monoclinic hafnium oxide (P21/c), scandium atom occupying a hafnium lattice site adjacent to an oxygen monovacancy, charge +2, spin 1/2, on the O site with 3 Hf at a mean 2.08 Å, about C1 symmetry, nucleus: Hf with 7 O at 2.04 to 2.26 Å, 4.61 Å from the atom with the most spin
functional: r²SCAN on HSE06 geometries
remark: the isotropic part lacks core polarization
¹⁷⁷Hf Fermi contact hyperfine interaction: 2.96 MHz
¹⁷⁷Hf anisotropic hyperfine parameter b (A∥ = a + 2b): 1.32 MHz